With r²SCAN+U, we obtain for trigonal NaCaNpCl6 (space group P-31c, #163) a number of 6d electrons per neptunium atom in filled states of 1.6, a number of 5f electrons per neptunium atom in filled states of 4.2, a band center ε_5f − E_VBM of occupied Np states of -0.21 eV, a number of 3p electrons per chlorine atom in filled states of 5.6 and a band center ε_3p − E_VBM of occupied Cl states of -3.05 eV.
With r2SCAN, we obtain for tetragonal Cr3Mn (space group P4/mmm, #123) an average Bader charge of Cr of 0.04 e and an average Bader charge of Mn of -0.11 e.
With r²SCAN+U, we obtain for cubic Cs2UI6 (space group Fm-3m, #225) a number of 5p electrons per cesium atom in filled states of 6.0, a band center ε_5p − E_VBM of occupied Cs states of -7.57 eV, a number of 6d electrons per uranium atom in filled states of 2.4, a number of 5f electrons per uranium atom in filled states of 2.8, a band center ε_5f − E_VBM of occupied U states of -0.62 eV and a number of 5p electrons per iodine atom in filled states of 5.3.
Calculations on Au4In3Sn3 (space group P3m1) with r2SCAN yield a volume of 23.6 Å3/atom.
Calculations on Pd2AgTl (space group P4/mmm) with r2SCAN yield a principal EFG component Vzz at the Pd site of -5.50 ×10²¹ V/m², a Pd quadrupolar asymmetry parameter ηQ of 0.43, an absolute value of the nuclear quadrupole coupling constant of palladium of 87.8 MHz, a max. NQR freq. (Pd) of 25.5 MHz, a principal EFG component Vzz at the Ag site of -5.51 ×10²¹ V/m² and an Ag quadrupolar asymmetry parameter ηQ of 0.00.
Calculations on triclinic C26H34Cl4NOPPd (space group P1, #1) with r²SCAN+rVV10 yield a principal EFG component Vzz at the O site of 15.2 ×10²¹ V/m², an O quadrupolar asymmetry parameter ηQ of 0.58, an absolute value of the nuclear quadrupole coupling constant of oxygen of 9.41 MHz and a max. NQR freq. (O) of 2.67 MHz.
Calculations on C30H10Eu4O26 (space group P-1) with r²SCAN+rVV10 shifted to the HSE06 gap yield a theoretical optical absorption onset relative to Eg of 0.06 eV, a threshold energy for direct absorption of 10 per micrometer of 2.37 eV, a direct optical absorption coefficient α at λ = 589 nm of 0.00 per μm and a theoretical maximum power conversion efficiency of a 0.5 μm thick solar cell from direct absorption of 17.8 %.
With r2SCAN, we obtain for monoclinic MgRuO4 (space group P2/c, #13) a net magnetic moment μ of 0.00 μB/atom.
Calculations on orthorhombic ordered Na0.75Li0.25At (space group Cmmm, #65) with HSE06 yield a theoretical bandgap energy of 3.44 eV.
With r²SCAN shifted to the HSE06 gap, we obtain for trigonal K3Li2HgF9 (space group P-3m1, #164) a theoretical optical absorption onset relative to Eg of 0.12 eV, a threshold energy for direct absorption of 10 per micrometer of 1.78 eV, a direct optical absorption coefficient α at λ = 589 nm of 27 per μm and a theoretical maximum power conversion efficiency of a 0.5 μm thick solar cell from direct absorption of 29.2 %.
With r²SCAN+rVV10, we obtain for Ni3RhTe8 (space group C2/m) a mean Ni Bader volume of 12.7 Å³, a mean Rh Bader volume of 17.6 Å³ and a mean Te Bader volume of 27.7 Å³.
Calculations on orthorhombic Sr4Pt3Au (space group Pmm2, #25) with r2SCAN yield a formation energy of -0.88 eV/atom.
With r2SCAN, we obtain for ErWC2 (space group Pnma) an ε2^inter(0.5 eV) of 52, an ε2^inter(0.75 eV) of 37, an ε2^inter(1 eV) of 23, an ε2^inter(1.25 eV) of 14, an ε2^inter(1.5 eV) of 12 and an ε2^inter(2 eV) of 19.
Calculations on YPtZn4 (space group Cmcm) with r2SCAN yield a width of the hyperbolic region of 0.00 eV and a ⟨ε2^inter⟩ (800–2500 nm) of 58.
With r2SCAN, we obtain for Rb2TlInO4 (space group P2/m) an energy separation between the two highest valence bands of 0.00 eV.
With r²SCAN shifted to the HSE06 gap, we obtain for olivine-type lithium magnesium phosphate an index of refraction for a-polarized light (589 nm) of 1.61, a refractive index nb at 589 nm of 1.60 and a refractive index at 589 nm for light polarized along c of 1.63.
Calculations on triclinic C15H16N2O4 (space group P-1, #2) with r2SCAN yield a r2SCAN band gap without spin-orbit coupling of 2.78 eV.
With r2SCAN, we obtain for orthorhombic Sr2AcTaN4 (space group Pmn2_1, #31) a mh* (∥ a) of 0.95 m0, a m*h,∥c of 3.0 m0 and a mh* along b of 16 m0.
With r2SCAN, we obtain for hexagonal Sc3Ni11Ge4 (space group P6_3/mmc, #194) a number of 3d electrons per scandium atom in filled states of 1.9, a centroid of the occupied Sc 3d PDOS (EF = 0) of -2.35 eV, a number of 3d electrons per nickel atom in filled states of 8.9, a centroid of the occupied Ni 3d PDOS (EF = 0) of -1.99 eV, a number of 4s electrons per germanium atom in filled states of 1.4 and a centroid of the occupied Ge 4s PDOS (EF = 0) of -9.78 eV.
With r²SCAN+rVV10, we obtain for monoclinic Cs3VO3Se (space group P2_1/m, #11) a mean Cs Bader volume of 35.4 Å³, a mean V Bader volume of 8.3 Å³, a mean O Bader volume of 18.2 Å³ and a mean Se Bader volume of 40.8 Å³.
With r2SCAN, we obtain for hexagonal La5In (space group P-62m, #189) a ρλ product along the least favorable axis of 21.0 ×10⁻¹⁶ Ω m².
With r²SCAN+rVV10, we obtain for Zr2AsSe2 (space group R-3m) an average Bader charge of Zr of 1.84 e, an average Bader charge of As of -1.69 e and an average Bader charge of Se of -1.00 e.
With r²SCAN+rVV10 shifted to the HSE06 gap, we obtain for tetragonal SbPCl4F6 (space group P4/n, #85) a threshold energy for direct absorption of 1 per micrometer of 6.52 eV, a theoretical optical absorption onset relative to Eg of 0.12 eV, a threshold energy for direct absorption of 10 per micrometer of 7.11 eV, a direct optical absorption coefficient α at λ = 589 nm of 0.00 per μm and a theoretical maximum power conversion efficiency of a 0.5 μm thick solar cell from direct absorption of 0.0 %.
With r2SCAN, we obtain for the 193Ir Mössbauer spectrum of CaNbIr (space group P4/nmm) an Ir isomer shift δ (vs. Ir metal) of 2.80 mm/s.
Calculations on hexagonal RbAgTe (space group P6_3/mmc, #194) with r²SCAN+rVV10 yield an energy separation between the two highest valence bands of 0.00 eV.
Calculations on the Mössbauer signal from 99Ru nuclei in cubic NiRuGaAl (space group F-43m, #216) with r2SCAN yield a Ru isomer shift δ (vs. Ru metal) of -0.44 mm/s and a Ru quadrupole interaction eQV_zz of 0.00 mm/s.
With r2SCAN, we obtain for La4In2S (space group C2/m) a La-5d N(EF) per eV per La atom of 0.94, a La-4f N(EF) per eV per La atom of 0.091, an In-5s N(EF) per eV per In atom of 0.013, an In-5p N(EF) per eV per In atom of 0.56 and a S-3p N(EF) per eV per S atom of 0.043.
Calculations on TbCr2Si2 (space group I4/mmm) with r2SCAN yield a shear modulus of elasticity of 71.2 GPa, a Young's modulus of elasticity of 173 GPa, a lateral contraction ratio ν of 0.22, a volumetric mass density of 6.23 g/cm³, a modulus of hydrostatic compression of 102 GPa and a universal elastic anisotropy (AU) of 0.46.
With r2SCAN, we obtain for tetragonal MnRh2Zn (space group P4/mmm, #123) an unscreened plasma frequency of 3.36 eV, a root-mean-square Fermi velocity of 3.24 ×10⁵ m/s, a resistivity–mean free path product (ρλ) of 15.7 ×10⁻¹⁶ Ω m², an ωp,min of 3.34 eV, a highest plasma frequency ωp in any direction of 3.41 eV and a ρλ along the most favorable axis of 15.6 ×10⁻¹⁶ Ω m².
With r2SCAN, we obtain for rhombohedral La3Ir2 (space group R-3, #148) an ε2^inter(0.5 eV) of 85, an ε2^inter(0.75 eV) of 54, an ε2^inter(1 eV) of 35, an ε2^inter(1.25 eV) of 23, an ε2^inter(1.5 eV) of 22 and an ε2^inter(2 eV) of 23.
With r²SCAN+U, we obtain for monoclinic Tm3U2O10 (space group C2/m, #12) a number of 2p electrons per oxygen atom in filled states of 4.7 and a band center ε_2p − E_VBM of occupied O states of -3.57 eV.
With r2SCAN, we obtain for SrZnGa2Ge (space group Imm2) a Ga–Ge nearest-neighbor distance of 2.51 angstrom, a first-neighbor distance r(Ga–Ga) of 2.57 angstrom, a Zn–Ga nearest-neighbor distance of 2.59 angstrom and a Sr–Ge nearest-neighbor distance of 3.35 angstrom.